Task: estimate the PW6B95-D3(BJ)//ωB97X-D3(BJ) result for the product complex of the gas-phase ligand exchange HfCl4 + Al(N(CH3)2)3 → Hf(N(CH3)2)Cl3 + Al(N(CH3)2)2Cl (singlet) (remark: not checked against measurements).
Answer: relative enthalpy at 298 K (vs. separated reactants) -195.3 kJ mol⁻¹

Q: What does r2SCAN-D4//ωB97X-D3(BJ) give for the product complex of the gas-phase ligand exchange Ir(acac)(CO)2 + AlH(CH3)2 → IrH(CO)2 + Al(acac)(CH3)2 (singlet; acac: acetylacetonate) (remark: not checked against measurements)?
A: The relative enthalpy at 298 K (vs. separated reactants) is -187.0 kJ mol⁻¹.

Q: What does ωB97M-V//ωB97X-D3(BJ) give for the AlH(CH3)2···NH2 pre-reaction complex for gas-phase abstraction leading to AlH(CH2)(CH3) + NH3 (doublet) (remark: not checked against measurements)?
A: The relative enthalpy at 298 K (vs. separated reactants) is -127.5 kJ mol⁻¹.

Task: estimate the PBE0-D3(BJ)//ωB97X-D3(BJ) result for the reactant complex of the gas-phase reaction MoOF4 + cyclo[NHSiH2NHSiH2] → MoO(NHSiH2NHSiH2F)F3 (singlet; second reactant: a molecular model of a silazane ring of two Si; surface modeled: silicon nitride) (remark: not checked against measurements; a structure keeps a stray imaginary mode).
Answer: relative enthalpy at 298 K (vs. separated reactants) -74.7 kJ mol⁻¹

Task: estimate the r2SCAN-D4//ωB97X-D3(BJ) result for the initial complex formed by AlCl3 and Si2H6 en route to Al(SiH3)Cl2 and SiH3Cl via gas-phase silylation (singlet) (remark: not checked against measurements).
Answer: relative enthalpy at 298 K (vs. separated reactants) -31.0 kJ mol⁻¹

Q: What does r2SCAN-D4//ωB97X-D3(BJ) give for an intermediate of the gas-phase oxidative addition RhCl(PF3)2 + SiH4 → RhH(SiH3)Cl(PF3)2 (singlet, with both the old and the new bonds) (remark: not checked against measurements)?
A: The relative enthalpy at 298 K (vs. separated reactants) is -83.5 kJ mol⁻¹.

Q: What does PW6B95-D3(BJ)//ωB97X-D3(BJ) give for the reactant complex (RC) for the ligand-exchange reaction WOF4 + SiH2Cl2 → WOClF3 + SiH2ClF in the gas phase (singlet) (remark: not checked against measurements)?
A: The relative enthalpy at 298 K (vs. separated reactants) is -28.9 kJ mol⁻¹.

Task: estimate the PBE0-D3(BJ)//ωB97X-D3(BJ) result for an intermediate of the gas-phase ligand exchange WOCl4 + BH3 → WH(O)Cl3 + BH2Cl (singlet, with both the old and the new bonds) (remark: not checked against measurements).
Answer: relative enthalpy at 298 K (vs. separated reactants) -71.9 kJ mol⁻¹

Task: estimate the ωB97M-V//ωB97X-D3(BJ) result for the product complex (PC) for the ligand exchange SiBr4(g) + Al(CH3)3(g) → SiBr3CH3(g) + Al(CH3)2Br(g) (singlet) (remark: not checked against measurements).
Answer: relative enthalpy at 298 K (vs. separated reactants) -142.6 kJ mol⁻¹

Q: What does PW6B95-D3(BJ)//ωB97X-D3(BJ) give for an intermediate of the gas-phase insertion Ti(N(CH3)2)2Cl2 + SiH2 → Ti(N(CH3)2)2(SiH2Cl)Cl (singlet, with both the old and the new bonds, off the path) (remark: not checked against measurements)?
A: The relative enthalpy at 298 K (vs. separated reactants) is -115.5 kJ mol⁻¹.

Q: What does PBE0-D3(BJ)//ωB97X-D3(BJ) give for the product complex of the gas-phase ligand exchange Rh(acac)(cod) + SiH2Cl2 → Rh(cod)Cl + SiH2ClOC(CH3)(CHC(CH3)(O)) (singlet; acac: acetylacetonate, cod: 1,5-cyclooctadiene) (remark: not checked against measurements)?
A: The relative enthalpy at 298 K (vs. separated reactants) is -43.0 kJ mol⁻¹.

Q: What does ωB97M-V//ωB97X-D3(BJ) give for an intermediate of the gas-phase ligand exchange Rh(C2H4)2(acac) + AlH3 → RhH(C2H4)2 + AlH2(acac) (singlet, with both the old and the new bonds; acac: acetylacetonate) (remark: not checked against measurements)?
A: The relative enthalpy at 298 K (vs. separated reactants) is -154.7 kJ mol⁻¹.

Task: estimate the r2SCAN-D4//ωB97X-D3(BJ) (ωB97X-V for some structures) result for an intermediate of the gas-phase ligand exchange WOCl4 + Al(N(CH3)2)3 → WO(N(CH3)2)Cl3 + Al(N(CH3)2)2Cl (singlet, with both the old and the new bonds) (remark: not checked against measurements).
Answer: relative enthalpy at 298 K (vs. separated reactants) -143.5 kJ mol⁻¹

Task: estimate the PBE0-D3(BJ)//ωB97X-D3(BJ) result for the Si(OCH3)2(CH2CH2CH3)(OSiH2OSiH2OH)···CH3OH product complex formed from Si(OCH3)3(CH2CH2CH3) and HOSiH2OSiH2OH in the gas phase (singlet; second reactant: a molecular model of a pair of neighbouring silanols; surface modeled: silica) (remark: not checked against measurements).
Answer: relative enthalpy at 298 K (vs. separated reactants) -82.1 kJ mol⁻¹

Q: What does PW6B95-D3(BJ)//ωB97X-D3(BJ) give for a gas-phase MoO2I2 + SiCl2 → MoO2(SiCl2I)I insertion intermediate (singlet, with both the old and the new bonds) (remark: not checked against measurements)?
A: The relative enthalpy at 298 K (vs. separated reactants) is -97.0 kJ mol⁻¹.

Q: What does r2SCAN-D4//ωB97X-D3(BJ) give for an intermediate in the gas-phase formation of AlClF2 and Al(CH3)2F from AlF3 and Al(CH3)2Cl via ligand exchange (singlet, with both the old and the new bonds) (remark: not checked against measurements)?
A: The relative enthalpy at 298 K (vs. separated reactants) is -181.6 kJ mol⁻¹.